Computed values

| Compound | Space group | Case | Method | Remark | Formation energy E<sub>f</sub> [eV] |
|---|---|---|---|---|---|
| Ga<sub>3</sub>InP<sub>2</sub>Sb<sub>2</sub> | P-4m2 | neutral P vacancy (V<sub>P</sub>), 32-atom cell, μ<sub>i</sub> = μ<sub>i</sub>(pure element) | DFT (PBEsol) | - | 2.41 |
| AgBaF<sub>5</sub> | P-1 | neutral F vacancy (V<sub>F</sub>) (site 2 of 5), 28-atom cell, μ<sub>i</sub> = μ<sub>i</sub>(pure element) | SevenNet-l3i5 (machine-learned potential) | - | 1.66 |
| Pt<sub>4</sub>CaGe<sub>2</sub> | P4<sub>2</sub>/mnm | neutral Pt antisite on the Ge site (Pt<sub>Ge</sub>), 28-atom cell, μ<sub>i</sub> = μ<sub>i</sub>(pure element) | DFT (PBEsol) | - | 1.43 |
| InZr<sub>6</sub>Hf | P-6m2 | neutral In interstitial (In<sub>i</sub>), 24-atom cell, μ<sub>i</sub> = μ<sub>i</sub>(pure element) | SOGGA | doubtful: it includes the strain energy of another functional's geometry | 1.62 |
| Pt<sub>3</sub>Nb | I4/mmm | neutral Pt vacancy (V<sub>Pt</sub>) (site 1 of 2), 36-atom host supercell, Pt-rich regime | r2SCAN+SOC | doubtful: it includes the strain energy of another functional's geometry | 1.35 |
| Sn<sub>2</sub>ZnCd<sub>3</sub>O<sub>8</sub> | Pm | neutral O vacancy (V<sub>O</sub>) (site 3 of 8), 28-atom cell, μ<sub>i</sub> = μ<sub>i</sub>(pure element) | r2SCAN+D3(BJ) | - | 4.04 |
| ZnMoZrHf | F-43m | neutral H interstitial (H<sub>i</sub>), 32-atom cell, μ<sub>i</sub> = μ<sub>i</sub>(pure element) | r2SCAN meta-GGA | - | -0.33 |
| K<sub>2</sub>H<sub>2</sub>MnOF<sub>5</sub> | P2<sub>1</sub>/m | neutral O vacancy (V<sub>O</sub>), 44-atom cell, μ<sub>i</sub> = μ<sub>i</sub>(pure element) | DFT (PBEsol) | not the ground state | 3.53 |
| TiMo7 | P4/mmm | neutral Mo-on-Ti antisite, 32-atom cell, Ti-rich | PET-MAD-S 1.6 (machine-learned potential) | - | 0.72 |
| SnPbAg<sub>2</sub>Cl<sub>6</sub> | R3 | neutral Cl vacancy (V<sub>Cl</sub>) (site 1 of 2), 30-atom cell, μ<sub>i</sub> = μ<sub>i</sub>(pure element) | DFT (PBEsol) | - | 2.74 |
| CrBiF<sub>6</sub> | R-3 | neutral Cr interstitial (Cr<sub>i</sub>), 32-atom cell, μ<sub>i</sub> = μ<sub>i</sub>(pure element) | HSE06 hybrid DFT | doubtful: it includes the strain energy of another functional's geometry | 1.49 |
| Ga<sub>2</sub>BaB<sub>2</sub>O<sub>7</sub> | Cmcm | neutral B vacancy (V<sub>B</sub>), 24-atom cell, μ<sub>i</sub> = μ<sub>i</sub>(pure element) | DFT-LDA | doubtful: it includes the strain energy of another functional's geometry | 11.47 |
| PbCaSr<sub>2</sub>S<sub>4</sub> | P2/m | neutral S vacancy (V<sub>S</sub>) (next to 1 Ca, 2 Pb and 3 Sr), 32-atom cell, μ<sub>i</sub> = μ<sub>i</sub>(pure element) | DFT-LDA | doubtful: it includes the strain energy of another functional's geometry | 4.14 |
| GeSi<sub>11</sub> | P31m | neutral Ge antisite on the Si site (Ge<sub>Si</sub>) (site 2 of 5), 36-atom host supercell, Ge-rich regime | r2SCAN meta-GGA | - | 0.06 |
| Cd<sub>6</sub>SeTe<sub>5</sub> | P1 | neutral Te vacancy (V<sub>Te</sub>) (site 4 of 5), 24-atom cell, μ<sub>i</sub> = μ<sub>i</sub>(pure element) | r2SCAN+D3(BJ) | - | 2.79 |
| CaSc2In9 | P4/mmm | neutral Ca interstitial, 24-atom cell, from the pure elements | DFT-LDA | doubtful: it includes the strain energy of another functional's geometry | 0.94 |